Sr3Cu9Ga2 intermetallic (space group Immm, No. 71) was studied in DFT-r2SCAN, where its average volume per atom equals 18.6 Å³/atom. CaY2Po4 (space group P2/m, No. 10) was studied in r2SCAN+rVV10, where its DOS at EF with SOC equals 0.01 per eV per atom.